LaRu$_2$SiGeN (space group I4mm) was studied in PET-OMat-S (machine-learned potential) (remark: doubtful: the cell and its end members may not have kept one structure), where its mixing energy relative to LaRu$_2$Si$_2$N and LaRu$_2$Ge$_2$N in the I4/mmm structure equals 1.831 meV atom⁻¹.
ordered LaRu$_2$Si$_{0.5}$Ge$_{1.5}$N (space group Amm2) was studied in PET-OMat-S (machine-learned potential) (remark: doubtful: the cell and its end members may not have kept one structure), where its mixing energy relative to LaRu$_2$Si$_2$N and LaRu$_2$Ge$_2$N in the I4/mmm structure equals 2.800 meV atom⁻¹.